crystal & symmetry & system & functional & result \\
\hline
V₃S₄ & C2/m & (2 0 -1) facet & BEEF-vdW, on RPBE's structures & adsorption energy ΔE_H calculated with the BEEF-vdW functional 0.56 eV \\
NiAs-type CuSn & P6₃/mmc & (11-22) facet & BEEF-vdW, on RPBE's structures & adsorption energy ΔE_H calculated with the BEEF-vdW functional 0.28 eV \\
W₂N & P6₃/mmc & (0001) facet & BEEF-vdW, on RPBE's structures & adsorption energy ΔE_H calculated with the BEEF-vdW functional -0.61 eV \\
HfTi3 & P63/mmc & (0001) surface & BEEF-vdW, on RPBE's structures & adsorption energy ΔE_H calculated with the BEEF-vdW functional -0.99 eV \\
Fe2CoAl & Immm & (112) surface & BEEF-vdW, on RPBE's structures & adsorption energy ΔE_H calculated with the BEEF-vdW functional -0.50 eV; adsorption energy ΔE_ads of CO calculated with the BEEF-vdW functional -1.61 eV; difference in adsorption energies (H minus CO) at the BEEF-vdW level 1.12 eV \\
Ni5RhIn3PbSn2 & Pmm2 & (100) surface & BEEF-vdW, on RPBE's structures & adsorption energy ΔE_H calculated with the BEEF-vdW functional -0.49 eV; adsorption energy ΔE_S calculated with the BEEF-vdW functional -1.34 eV; hydrogen adsorption energy minus sulfur adsorption energy with the BEEF-vdW functional 0.86 eV \\
CdI2-type TiTe₂ & - & (0001) facet & BEEF-vdW, on RPBE's structures & adsorption energy ΔE_H calculated with the BEEF-vdW functional 0.91 eV \\
Ti₂Be₂Ga & Cmmm & (0 0 1) facet, slab: large & BEEF-vdW, on RPBE's structures & adsorption energy ΔE_H calculated with the BEEF-vdW functional -1.07 eV \\